Calculated properties

Crystal, System, Method, Remark, Largest local magnetic moment (spin contribution) [μB]
trirutile-type magnesium tantalate, "Mg-site Mn (Mn_{Mg}), 1 of 4 replaced", DFT-PBEsol, "doubtful: differences from other cells or methods may come from unequal k-meshes, smearings or other settings", 4.107